DFT results

compound  space group  system  method  remark  result  lab value
orthorhombic KN<sub>5</sub>  Pnma, no. 62  -  HSE06 hybrid DFT  -  theoretical lowest direct bandgap 7.53 eV  -
orthorhombic AlLaBaO<sub>4</sub>  P2<sub>1</sub>2<sub>1</sub>2<sub>1</sub>, no. 19  -  Boltzmann equation in the hybrid HSE06  -  off-diagonal fraction κ<sub>OD</sub>/κ<sub>L</sub> at 300 K from phonon Boltzmann transport at the HSE06 level 20.83 %; ratio of largest to smallest principal lattice thermal conductivity at 300 K from the phonon Boltzmann equation at the HSE06 level 1.05; smallest eigenvalue of κ<sub>lat</sub> (HSE06, phonon BTE, T = 300 K) 1.91 W/(m K); mean frequency-normalised phonon linewidth at 300 K from HSE06 Boltzmann transport 3.00 %; Tr(κ<sub>ph</sub>)/3 at 300 K at the HSE06 level 1.97 W/(m K)  -
Rh2O3(II)-type Al<sub>2</sub>O<sub>3</sub>  -  -  HSE06 hybrid DFT  -  E<sub>form</sub> -3.05 eV per atom  Al2O3 (α, R-3c): formation enthalpy = -400.4 kcal/mol, or -3.473 eV/atom (298.16 K)
GdScS3  Pnma  -  r2SCAN meta-GGA  -  shear modulus of elasticity 39 GPa; E 100 GPa  -
SrSc2O4  Cmcm  -  DD-r2SCANH with spin-orbit coupling  -  lowest direct band-to-band transition energy minus band gap in DD-r2SCANH 0.11 eV  -
tetragonal LaRbSe<sub>4</sub>  P4/nbm, no. 125  -  DD-RSH-CAM with spin-orbit coupling  -  theoretical E<sub>gap</sub> 1.95 eV  -
monoclinic TlSb<sub>3</sub>S<sub>5</sub>  P2<sub>1</sub>/c, no. 14  -  AMSET (on r2SCAN's bands)  -  electron mobility in the photodiode 8.6 cm²/(V s); hole mobility in the photodiode 6.6 cm²/(V s)  -
Ba2InO3F  P4/nmm  -  r2SCAN meta-GGA  -  B<sub>0</sub> 91 GPa  -
monoclinic SnHfO<sub>4</sub>  P2/c, no. 13  temperature: 300  r2SCAN+U  -  lattice thermal conductivity along the c axis at 300 K (BTE, r2SCAN+U) 18.25 W/(m K); increase in κ<sub>L</sub> for isotopically pure versus natural material at 300 K in r2SCAN+U 1.2 %  -
tetragonal Zr<sub>3</sub>Ge<sub>2</sub>  P4/mbm, no. 127  -  phonons alone in r2SCAN, at 300 K  -  electron mean free path λ at 300 K (r2SCAN, with any SOC correction) 4.1 nm; intrinsic (phonon-limited) resistivity ρ at 300 K 40.47 μΩ·cm  -
(001) tetragonal Fe<sub>5</sub>GeB<sub>2</sub> surface  I4/mcm, no. 140  -  r2SCAN meta-GGA  -  surface formation energy 1.79 J m⁻²  -
ZrNbC2  R-3m  -  DFT (PBEsol)  -  mean atomic volume 11.8 Å^3/atom  -
Y2GaSe  Cmcm  -  HSE06 hybrid DFT  -  mean free path above which phonons carry half of the heat at 300 K (Boltzmann transport, HSE06) 29.4 nm; relative weight of the four-phonon channel in the scattering of phonons that carry heat, from HSE06-based Boltzmann transport at 300 K 15.5 %  -
trigonal In<sub>4</sub>Sc<sub>2</sub>O<sub>9</sub>  P-3c1, no. 165  -  r2SCAN meta-GGA  -  E<sub>form</sub> -2.48 eV per atom  -
Bi2FeO6  P321  -  r2SCAN+U, with independent particles  -  k (film, λ = 365 nm) 1.05; film n at 365 nm 2.27  -
kravtsovite (Ag<sub>2</sub>PdS)  -  -  r2SCAN meta-GGA  -  signed spin polarisation of the current (majority +, minority −) 0.00 %; minimum directional plasma frequency 1.20 eV; largest plasma energy ħω_p along any direction 3.10 eV; product of bulk resistivity and electron mean free path 61.0 10⁻¹⁶ Ω m²; product of bulk resistivity and mean free path along the most favourable axis 30.8 10⁻¹⁶ Ω m²; ρ × λ (worst-case axis) 164.1 10⁻¹⁶ Ω m²  -
tetragonal NiSi<sub>3</sub>P<sub>4</sub>  I-42m, no. 121  -  r2SCAN+rVV10  -  B<sub>0</sub> 118 GPa  -
Sc4In2O  I4/mmm  -  HSE06 hybrid DFT  -  E<sub>form</sub> -1.18 eV per atom  -
orthorhombic ScSbS<sub>3</sub>  Pnma, no. 62  -  r2SCAN+rVV10  -  ρ 3.80 g/cm³; decomposition energy (negative if stable) 1 meV atom⁻¹; E<sub>coh</sub> 4.51 eV per atom  -
(001) tetragonal CuNi<sub>9</sub>Ta<sub>2</sub> surface  P4/mmm, no. 123  -  r2SCAN meta-GGA  -  surface formation energy 2.29 J m⁻²  -
Cu2Ga2Te3S  C2  -  phonons at Γ and the response to a field (r2SCAN)  -  static dielectric constant used in AMSET 13.1; effective polar phonon energy 28 meV  -
trigonal ScY<sub>2</sub>N<sub>3</sub>  P-3m1, no. 164  -  B3LYP  without LO-TO splitting  highest phonon wavenumber at q = 0 (without LO–TO splitting) 609 cm-1  -
tetragonal Au<sub>3</sub>NiSc<sub>4</sub>  P4/mmm, no. 123  -  r2SCAN meta-GGA  -  shear modulus of elasticity 40 GPa; E 109 GPa  -
orthorhombic NaCs<sub>3</sub>S<sub>2</sub>  Ibam, no. 72  -  perturbation theory (r2SCAN)  -  ion-clamped dielectric constant passed to AMSET 3.6  -
monoclinic Zn<sub>3</sub>LiNaO<sub>4</sub>  Cm, no. 8  -  r2SCAN meta-GGA  -  E<sub>form</sub> -1.67 eV per atom  -
Zr2GeTe  R3m  -  r2SCAN meta-GGA  -  √⟨v_F²⟩ 3.03 10⁵ m/s; ω<sub>p</sub> (E ∥ a) 1.05 eV; plasma frequency along the b axis 1.05 eV; intraband plasma frequency for c-axis polarisation 0.74 eV  -
monoclinic Ag<sub>3</sub>InP<sub>2</sub>O<sub>8</sub>  C2/m, no. 12  -  HSE06 hybrid DFT  -  theoretical E<sub>gap</sub> 3.00 eV  -
orthorhombic VMnO<sub>4</sub>  Pnma, no. 62  temperature: 300  Boltzmann equation in r2SCAN+U  without scattering by spins  average lattice thermal conductivity at 300 K from the Boltzmann transport equation with r2SCAN+U 4.85 W/(m K); lattice thermal conductivity κ<sub>l</sub> along the lowest-conductivity direction, calculated with r²SCAN+U at 300 K 4.46 W/(m K); lattice thermal conductivity anisotropy κ<sub>max</sub>/κ<sub>min</sub> at 300 K (r2SCAN+U, BTE) 1.14  -
triclinic Mn<sub>3</sub>Fe<sub>3</sub>P<sub>4</sub>O<sub>16</sub>  P-1, no. 2  -  r2SCAN meta-GGA  the magnetic order is undecided  site magnetic moment (max.) 4.18 μB; volume magnetization μ<sub>0M</sub> 0.12 T; energetic preference for ferromagnetism over the lowest-lying alternative ordering -17 meV per magnetic atom  -
CaGa2GeN4  I-42m  -  HSE06 hybrid DFT  -  E<sub>form</sub> -0.49 eV per atom  -
kyawthuite (BiSbO<sub>4</sub>)  -  -  r2SCAN meta-GGA  -  largest eigenvalue of κ<sub>lat</sub> (r2SCAN, phonon BTE, T = 300 K) 10.74 W/(m K)  -
V2CAs  P63/mmc  (10-11) surface  r2SCAN meta-GGA  -  surface formation energy 1.79 J m⁻²  -